crystal; space group; system; method; calculated electronic band gap [eV]
ZrTiVN3; P3m1, No. 156; -; rSCAN; 0.00
Sr6SnGeO2; Pmma; Pmma order with 33% unlike pairs; DFT-HSE06; 0.28